Simulation summary

With rVV10, we obtain for Sc$_4$PAsBi$_2$ (space group P2/m) (at 1.5 GPa) an average volume per atom of 23 Å³ per atom.
With PBEsol, we obtain for PtMn$_2$Ge (space group P4/mmm) a K$_0$ of 181 GPa.
With HSE06, we obtain for AlPd$_2$Nb (space group P4/mmm) (at 6 GPa) a calculated band gap of 0.0 eV.
With PBEsol, we obtain for Tl$_3$Y$_2$LaS$_3$TeSe$_2$ (space group Cm) an average volume per atom of 28 Å³ per atom.
With HSE06, we obtain for BiFeB2O6 (space group R-3) (remark: not the ground state) a formation energy of -2.0 eV per atom.
With PBEsol, we obtain for In$_2$RhCoO$_8$ (space group P-1) a total magnetic moment per atom of 0.1 Bohr magnetons per atom.
Calculations on RuW$_2$TiN$_4$ (space group P-3m1) with LDA yield a density of electronic states g(E) within roughly 0.2 eV on either side of the Fermi level of 0.628 states/eV per atom.
With LDA, we obtain for Pd2Ag3 (space group R-3m) a density of electronic states g(E) within roughly 0.2 eV on either side of the Fermi level of 0.445 states/eV per atom.
With r2SCAN+SOC, we obtain for Cd$_3$BeSe$_4$ (space group I-42m) an average volume per atom of 25 Å³ per atom.
With LDA, we obtain for W3HfSe4Te4 (space group Pmm2) a density of electronic states g(E) within roughly 0.4 eV on either side of the Fermi level of 0.347 states/eV per atom.
Calculations on PtTiZr (space group P4/nmm) with SCAN (remark: doubtful: it includes the strain energy of another functional's geometry) yield a formation energy of -0.9 eV per atom.
With DD-r2SCANH, we obtain for AlYO$_3$ (space group P3m1) (-2% biaxial strain in the (0001) plane) a calculated smallest valence-to-conduction band gap at the same k-point of 6.255 eV.
With TASK, we obtain for HgZn$_2$Mg$_3$S$_6$ (space group P3m1) a calculated smallest valence-to-conduction band gap at the same k-point of 2.430 eV.
Calculations on AgBaN$_2$ (space group P4/mmm) with WC (remark: without LO-TO splitting) yield a highest-frequency Γ mode without LO–TO splitting of 525 cm-1.
With HISS, we obtain for Cu$_4$LiNaK$_2$Se$_4$ (space group C2/m) (remark: doubtful: the cell and its end members may not have kept one structure) an excess enthalpy over a mechanical mixture of P-3m1 KNaCu$_2$Se$_2$ and P-3m1 KLiCu$_2$Se$_2$ of 11.20 meV/atom.
Calculations on Sc$_2$Ca$_3$O$_6$ (space group I4/mmm) with PBEsol yield a m$_e$* of 1.49 m0.
With rVV10, we obtain for Sn3Se2Te4 (space group P-3m1) an average volume per atom of 30 Å³ per atom.
With PBEsol, we obtain for Mg$_2$CaEuBa$_2$ (space group I4/mmm) (remark: not the ground state) a total magnetic moment per atom of 1.3 Bohr magnetons per atom.
With LDA, we obtain for KScTe$_2$ (space group P-3m1) a formation energy of -1.3 eV per atom.
Calculations on MgCN$_2$ (space group P6$_3$/mmc) (-3.6% uniaxial strain along [1-100]) with SevenNet-l3i5 (machine-learned potential) yield a total energy per atom referenced to zero strain of 4.687 meV/atom and an axial stress under uniaxial loading (tensile positive) of -3.729 GPa.
Calculations on Y2InGa (space group Amm2) with N12-SX yield a calculated band gap of 0.0 eV.
Calculations on Hg$_2$Li$_2$Fr$_2$TeSe$_3$ (space group C2) with PBEsol yield a m$_e$* of 0.10 m0.
With PBEsol, we obtain for AlTlPAs (space group R3m) a formation energy of -0.1 eV per atom.
Calculations on Cu$_7$Zn (space group Fm-3m) with PBEsol yield a lowest zone-center optical phonon frequency (negative if imaginary) of 111.7 cm-1, an e-ph coupling constant of 0.150 and an electron mean free path at room temperature of 29.54 nm.